At the GGA-PBEsol level, InGaAlN3 (Imm2) (remark: doubtful) shows a mean electronic relative permittivity of 6.350 and a long-wavelength refractive index (mean over directions) of 2.520.
According to MACE-MPA-0 (machine-learned potential), MoFe3Ge4 (R3) has a bulk modulus of 111 GPa.
At the rev-vdW-DF2 level, Sn2BiSb3Te8 (Cm) (-0.75% biaxial strain in the (100) plane) shows a longest distance from Te to its first shell of neighbours of 3.245 Å and a strain normal to the (100) plane of 0.866 %.
According to revPBE, KLaHf2O6 (Amm2) has a formation energy of -3.1 eV/atom.